formula	symmetry	method	remark	MgPbSSe–MgPbTeSe mixing energy (C2/m endmembers as reference) [meV per atom]
Mg4Pb4Te3SSe4	P1	LDA	doubtful: it includes the strain energy of another functional's geometry	9.521